DFT results

The reaction H* + H* → H2(g) (recombinative desorption) at two neighbouring atoms of a step's edge (Si-H and Si-H) on 4H-SiC(000-1) with bilayer steps and an adsorbed H layer (periodic surface cell, 2.62 nm²) was studied in r²SCAN+rVV10 (remark: not checked against measurements; a structure isn't fully relaxed; its electronic state is in doubt), where its reaction energy ΔE_r to the isolated products equals 3.12 eV and its desorption energy E_des (gaseous product) equals 0.03 eV. Within LAK on r²SCAN geometries, an O atom (bonded to 1 Ga and 2 Zn; 3.59 Å from the defect) at interstitial H (charge +1; as a hydroxyl; nearest metals Zn at 2.4 Å, In at 2.5 Å, Zn at 2.8 Å, Zn at 2.9 Å and Ga at 3.2 Å) in InGaZnO4 (amorphous, low density, 4.75 g/cm³) (remark: such values missed their lab check; a learned potential made the glass; includes a lasting rearrangement of the glass) is found to have an electric quadrupole coupling constant C_Q of the O-17 nucleus of 4.75 MHz. Within B2GP-PLYP-D3(BJ)//ωB97X-D3(BJ), the gas-phase dissociative ionization e⁻ + Zr(NMe2)3 → Zr(NMe2)2 + NMe2⁺ + 2 e⁻ (remark: not checked against measurements; a ground state's spin is unsure; the ion is taken intact, though it has a lower isomer) is found to have a 0 K thermochemical limit for the reaction of 12.82 eV. SiMe2(NMe2)2 adsorbed on bare AlN(10-10) (coverage 1.08 per nm², intact) was studied in r²SCAN+rVV10 (remark: at best metastable, as a reacted form is lower in r2SCAN+rVV10), where its shortest bond from adsorbate N to surface Al equals 2.12 Å, its maximum change in Si–N bond length upon adsorption equals 0.098 Å, its maximum change in C–N bond length upon adsorption equals 0.056 Å and its maximum change in Si–C bond length upon adsorption equals -0.025 Å. gaseous NiCl2(OH2) (name: aquadichloronickel) was studied in B2GP-PLYP-D3(BJ)//ωB97X-D3(BJ) (remark: not checked against measurements), where its adiabatic ionization potential equals 10.19 eV, its vertical EA equals 2.50 eV, its adiabatic electron affinity (anion is a weakly bound complex of fragments) equals 3.00 eV and its VDE (anion optimizes to a loose complex of fragments) equals 3.97 eV. Within scalar-relativistic CCSD(T), the Kr + Ir system (two neutral atoms in free space) (lowest-lying state found, central collision (b = 0), energy in the centre-of-mass frame) (remark: not checked against measurements; lacks spin-orbit coupling, which matters here) is found to have a minimum approach distance at an energy of 1 eV of 2.182 Å, a minimum approach distance at an energy of 3 eV of 1.946 Å, a minimum approach distance at an energy of 10 eV of 1.699 Å, a minimum approach distance at an energy of 30 eV of 1.453 Å and a minimum approach distance at an energy of 100 eV of 1.180 Å. Within harmonic transition-state theory on rev-vdW-DF2, the reaction Ru(cyclo[C(C(CH3)2)CHCHC(CH3)CHCH])(chd)* → Ru(chd)* + cyclo[C(C(CH3)2)CHCHC(CH3)CHCH]* on Ru(0001) (chd: 1,3-cyclohexadiene) (remark: this method missed its lab check on barriers; a bond is so stretched that an adsorbate may be little more than its pieces; the path may not begin at the reactant's pose; no saddle was found on the path) is found to have a log10 of the forward rate constant in s⁻¹ at 200 °C of 13.0, a log10 of the forward rate constant in s⁻¹ at 300 °C of 13.1 and a log10 of the forward rate constant in s⁻¹ at 400 °C of 13.1. Within PBEsol + Landauer transport, the asymmetric 50.1° grain boundary (2 -3 0)/(-2 8 -7) (Σ39) in CsCl-type NiAl (remark: the same calculation in r2SCAN missed its lab check on pure metals' clean boundaries; a form of nearly equal energy has another resistance; may not be converged) is found to have an areal resistance of 0.713 fΩ m², an average reflection probability R for electrons incident from the (2 -3 0) grain of 41.9 %, an average reflection probability R for electrons incident from the (-2 8 -7) grain of 43.0 % and a conductance per area from the Landauer formula of 0.5957 ×10¹⁵ S/m². Within transition-state theory on optB88-vdW//r²SCAN+rVV10, the reaction OMe* + BuSH → SBu* + MeOH (BuSH = butanethiol) on (101) face of α-cristobalite (SiO2) bearing 4.9 OCH3 groups per square nanometer (cell footprint 1.63 nm², gas pressure set to 10 Pa) (remark: r2SCAN+rVV10 missed its lab check on sticking probabilities) is found to have an Arrhenius activation energy referenced to the adsorbed state at 250 °C of 1.96 eV, a log10 k_fwd (k_fwd in s⁻¹, adsorbed reactant) at 250 °C of -7.8, a log10 k_r (reverse reaction, k_r in s⁻¹) at 250 °C of -3.0 and a log10 γ (γ = reaction probability per collision) at 250 °C of -19.9. Within ωB97X-D3(BJ), gaseous HfCl4(CO) (name: carbonyltetrachlorohafnium) is found to have a length of the shortest bond between central Hf and ligand Cl of 2.321 Å, a longest centre–ligand distance r_max(Hf–Cl) of 2.339 Å, a Hf-C internuclear distance of 2.594 Å, a minimum bond angle θ(C–Hf–Cl) of 78 °, a ∠(C–Hf–Cl)_max of 180 ° and a smallest ∠(Cl–Hf–Cl) of 102 °. the reaction Ta((CH3)3CNH)(NH3)* → Ta(NH3)* + (CH3)3CNH* on N-terminated ε-TaN(10-11) was studied in harmonic transition-state theory on rev-vdW-DF2 (remark: this method missed its lab check on barriers), where its log10 of the forward rate constant in s⁻¹ at 200 °C equals 3.4, its log10 of the forward rate constant in s⁻¹ at 300 °C equals 5.1, its log10 of the forward rate constant in s⁻¹ at 400 °C equals 6.3 and its log10 of the reverse rate constant in s⁻¹ at 300 °C, per site at unit coverages equals 4.9. the saddle point for the gas-phase MoO2Br2 + HCHO → Mo(HCOO)(OH)Br2 addition (step 2 of 2 on the triplet surface) was studied in ωB97X-D3(BJ), where its H–C distance (bond broken in the reaction) equals 1.34 Å, its H-C Mayer bond order (bond broken by the reaction) equals 0.52, its H–O distance (bond formed in the reaction) equals 1.38 Å, its H–O Mayer BO (bond made in the reaction) equals 0.30, its C–O distance (bond formed in the reaction) equals 1.42 Å and its C–O Mayer BO (bond made in the reaction) equals 0.83. Within PBE0-D3(BJ) on r²SCAN+rVV10 geometries, the reaction Si-CH3 + H2 → Si-H + CH4 of one molecule with one Si-CH3 bond in amorphous Si36N22C28H54 (SiCN:H, [H] = 39 at.%) (minimum over the sampled bonds of this type) (remark: the same calculation in r2SCAN+rVV10 missed its lab check on reaction energies; the glass is a bond-switching model) is found to have a reaction energy (relative to the gas-phase molecule and pristine glass, by-product in the gas phase, negative if exothermic) of -0.56 eV. SiCl4 adsorbed on amorphous HfO2 with 6.7 F per nm² (coverage 0.84 per nm², intact) was studied in ωB97M-V//r²SCAN+rVV10 (remark: not checked against measurements; one small patch, and a learned potential made the glass; the surface is metastable, as it has a lower form; at best metastable, as a reacted form is lower in r2SCAN+rVV10), where its adsorption energy, defined as E(adsorbate/surface) − E(surface) − E(free adsorbate) equals -0.83 eV. adsorbed AlH3(N(CH3)3) on Rh(111) was studied in rev-vdW-DF2, where its shortest Al–Rh bond length between adsorbate and surface equals 2.37 Å, its shortest H–Rh bond length between adsorbate and surface equals 1.64 Å, its adsorbate Al–N bond length equals 2.00 Å, its adsorbate C–N bond length equals 1.49 Å and its maximum Al-H bond length within the adsorbate equals 1.94 Å. Within ωB97M-V//r²SCAN+rVV10, the reaction Al* + 3 F* + CH4(g) → Al vacancy + AlF2(CH3)(g) + HF(g) at a top Al atom (originally bonded to 5 F) on α-AlF3(01-12) at the pentacoordinated surface site (1.92 nm^2 surface supercell) (remark: r2SCAN+rVV10 missed its lab check on which materials etch) is found to have an overall reaction energy per removed atom of 7.15 eV. Within ωB97M-V/C-PCM//B3LYP-D4, Ge-Ge bond cleavage by HF in the germanium cluster model Ge(GeH3)2(OH)-GeH3 in water (microsolvated by 3 additional H2O, c(etchant) = 1 mol/L, direct path without an adduct) (remark: this method missed its lab check) is found to have a Gibbs free energy of the reactant complex relative to the separated reactants at 25 °C of 20.5 kJ mol⁻¹, a Gibbs energy of the first transition state relative to the separated reactants (Ge-F forms, Ge-Ge breaks and 2 H transfers, 25 °C) of 152.6 kJ/mol, a ΔG of the intermediate vs. separated reactants (bond broken, new group bound to the center, 25 °C) of 143.6 kJ mol⁻¹ and a G(product complex) − G(separated reactants) at 25 °C of 18.2 kJ mol⁻¹. Within optB88-vdW//rev-vdW-DF2, CH2NH dissociation into CH2 and NH on the Ni-terminated (100) surface of δ-Ni2Si (lattice axes b < a < c) (remark: not checked against measurements) is found to have an energy change of the surface reaction, each species adsorbed on its own of 0.19 eV. Within binary-encounter-Bethe (BEB) theory on Hartree-Fock orbitals with an ωB97M-V threshold, gaseous Mo(CO)2(CNMe) (name: dicarbonyl(methyl isocyanide)molybdenum) (remark: not checked against measurements; Hartree-Fock's electronic state may differ from DFT's) is found to have a total electron impact ionisation cross-section at 8 eV of 0.385 Å², a total electron impact ionisation cross-section at 10 eV of 1.67 Å², a total electron impact ionisation cross-section at 12 eV of 2.81 Å², a total electron impact ionisation cross-section at 15 eV of 4.40 Å², a total electron impact ionisation cross-section at 20 eV of 7.76 Å² and a total electron impact ionisation cross-section at 30 eV of 13.0 Å². Within PBE0-D3(BJ)/SMD//B3LYP-D4, SiH(SiH3)2-F + OH⁻ (Si-F cleavage in water, cluster model of halogen-etched Si) (3 additional explicit H₂O, etchant at 1 mol L⁻¹, associative reaction path) (remark: this method missed its lab check; in ωB97M-V/SMD it lies below a neighboring minimum, so is no barrier from that side) is found to have a G(TS1) − ΣG(isolated reactants) at 25 °C (Si–O bond formation and 2 H transfers) of 33.1 kJ mol⁻¹. adsorbed acacH on Mo(321) (Hacac: acetylacetone (enol)) was studied in optB88-vdW//rev-vdW-DF2 (remark: the same calculation in rev-vdW-DF2 missed its lab check), where its energy of adsorption (negative = exothermic) equals -2.92 eV and its formation energy referenced to gas-phase CH4, H2O and H2 equals 2.31 eV. Within r²SCAN+rVV10, the band of the bend of OH bonded to two Al and Hf (mixed with the bend of OH bonded to two Al; the highest in wavenumber of 3 such; one mode per cell) at the reacting site after the step O-H* + Hf(OMe)4 → O-Hf(OMe)3* + MeOH on hydroxylated α-Al2O3(0001), with 15.3 bridging OH per nm² (1.4 nm² cell) (remark: not checked against measurements; the product may have lower forms) is found to have an infrared intensity I_⊥ (per cell, field perpendicular to the surface plane) of 52 km/mol. The reaction O-H* + HfCp(NMe2)3 → O-Hf(C5H5)(NMe2)2* + HNMe2 (first ligand exchange) on hydroxylated monoclinic ZrO2(001), with 7.5 bridging OH per nm² (slab area 1.07 nm² per cell) was studied in RPBE//r²SCAN+rVV10 (remark: not checked against measurements), where its energy of the separated products relative to the separated reactants equals 0.65 eV, its ΔE from infinitely separated reactants to infinitely separated products for the best of the sites tested equals 0.35 eV and its ΔE_rxn from separated reactants to products still adsorbed on the surface equals 0.84 eV. The reaction Si3H8(g) + H* → SiH3* + Si2H6(g) (exchange with a surface group; the molecule's Si atom gives one of its own H atoms to the leaving group, and takes the surface's) at a surface Si atom on hydrogen-passivated silicon (001) 2×1 surface with one buried Ge atom just under the reaction site (periodic surface cell, 2.36 nm²) was studied in transition-state theory on ωB97M-V//r²SCAN+rVV10 (remark: not checked against measurements; a higher saddle may lie on the way; a lower path may exist), where its lg(k/s⁻¹), adsorbed state → TS, at 800 °C equals 3.7 and its lg(k/s⁻¹), adsorbed state → TS, at 1000 °C equals 5.1. Within optB88-vdW//rev-vdW-DF2, the reaction SiBr* → Br* + Si* on Si/Ti-terminated C54-TiSi2(131) (axes a < b < c) (remark: not checked against measurements) is found to have an energy change of the surface reaction, each species adsorbed on its own of -1.38 eV. A Zn atom (bonded to 4 O at 1.93 to 2.09 Å) in amorphous indium gallium zinc oxide with an atomic ratio of In:Ga:Zn = 5:1:6 (defect-free quenched configuration #1) was studied in r2SCAN meta-GGA (remark: such values missed their lab check; a learned potential made the glass), where its C_Q(⁶⁷Zn) equals 10.5 MHz and its quadrupole asymmetry parameter η equals 0.45. the gas-phase dissociative electron attachment e⁻ + HfCl3(NMe2) → HfCl2(NMe2) + Cl⁻ was studied in B2GP-PLYP-D3(BJ)//ωB97X-D3(BJ) (remark: not checked against measurements), where its 0 K thermochemical limit for the reaction equals 1.82 eV. cation-codoped polar orthorhombic HfO2 containing Al (6.25% of cation sites) and V (6.25% of cation sites) (σ = 0, Hf28Al2V2O64 SQS (one configuration), monodomain, direction 1 = longest axis, direction 3 = +P defined from the fluorite structure) was studied in HSE06 hybrid DFT (remark: not checked against measurements; the polar phase is strongly distorted), where its effective d33,f of a film clamped by its substrate, along c equals -9.12 pm/V. GaAs (F-43m) with Zn on 6.25% of the Ga sites (1.4×10²¹ cm⁻³) (periodic array of neutral dopants, at the undoped r2SCAN lattice, no spin-orbit coupling) was studied in HSE06 on r²SCAN geometries (remark: not checked against measurements), where its Fermi level position below the valence band maximum equals 0.339 eV and its height of the conduction-band minimum (CBM) above the Fermi energy equals 1.620 eV. the aqueous H2O2 + Ge(OH)3(OGeF2(OH)) reaction that gives GeF2(OH)(OOH) + Ge(OH)4 (1 M in pure H2O, no dissociation, no explicit solvent waters) was studied in DLPNO-CCSD(T)/CBS//B3LYP-D4 plus ωB97M-V/SMD solvation (remark: checked against only a few measurements), where its ΔG of reaction (25 °C) equals 24.6 kJ mol⁻¹. Within r²SCAN on HSE06 geometries, V(O) in sinoite (disilicon dinitride oxide) (charge +1, spin 1/2, about Cs symmetry, nucleus: N with 3 Si at 1.69 to 1.75 Å, 1.69 Å from the atom with the most spin, mean of 2 alike, the lower in isotropic coupling's size of 2 such) (remark: this charge is never the stable one) is found to have a ¹⁴N nuclear quadrupole coupling constant of -1.90 MHz and a site spin magnetisation (Voronoi-cell integration) of 0.055 electrons. SiH2(NEt2)2 adsorbed on TiN(111), with a full layer of O in the places of the next N, and H on one O in three (0.62 intact molecules per nm²) was studied in r²SCAN+rVV10 (remark: an idealized termination; at best metastable, as a reacted form is lower in r2SCAN+rVV10), where its adsorbate net charge from Bader analysis equals 0.11 e and its adsorption-induced work function change equals -0.32 eV.